Simulation summary

amorphous indium-gallium oxide (1:5 In:Ga), Ga atom (bonded to 4 O; 2.98 Å from the defect) at an O vacancy with two H 4.0 and 5.8 Å away (charge +2; as one H on metal and a hydroxyl; the missing O was bonded to 3 Ga; the metals nearest to the vacant site are Ga at 2.1 Å, Ga at 2.2 Å, Ga at 2.6 Å, Ga at 2.8 Å and Ga at 3.0 Å) by LAK on r2SCAN geometries (remark: such values missed their lab check; a learned potential made the glass; includes a lasting rearrangement of the glass; the sign means little, as η is near 1) => NQCC C_Q for Ga-71 -18.8 MHz
amorphous gallium-zinc oxide (2:1 Ga:Zn), Ga atom (bonded to 4 O; 3.99 Å from the defect) at interstitial H (charge -1; as a hydroxyl; nearest metals Zn at 2.3 Å, Ga at 2.4 Å, Ga at 2.5 Å, Zn at 2.6 Å and Ga at 3.3 Å) by r2SCAN (remark: such values missed their lab check; a learned potential made the glass; it may ionize in a larger cell; metals trap two of the electrons) => NQCC C_Q for Ga-71 -11.0 MHz, asymmetry parameter η of the electric field gradient tensor 0.64
amorphous gallium-zinc oxide (5:1 Ga:Zn), Ga atom (bonded to 5 O; 3.99 Å from the defect) at an O vacancy (charge +2; the missing O was bonded to 3 Ga; nearest metals Ga at 1.9 Å, Ga at 2.2 Å, Ga at 2.3 Å, Ga at 3.0 Å and Ga at 3.5 Å) by r2SCAN (remark: such values missed their lab check; a learned potential made the glass) => NQCC C_Q for Ga-71 -10.8 MHz, asymmetry parameter η of the electric field gradient tensor 0.77
amorphous Ga2O3 (a-Ga2O3), Ga atom (with a share of the trapped electrons; neighbours O at 1.89, 1.92 and 1.98 Å; nearest metal Ga at 2.50 Å; 4.75 Å from the defect) at interstitial H (charge -1; as a hydroxyl; nearest metals Ga at 2.4 Å, Ga at 2.4 Å, Ga at 2.9 Å, Ga at 3.3 Å and Ga at 3.4 Å) by r2SCAN (remark: such values missed their lab check; a learned potential made the glass; metals trap two of the electrons; includes a lasting rearrangement of the glass) => NQCC C_Q for Ga-71 -32.9 MHz, asymmetry parameter η of the electric field gradient tensor 0.40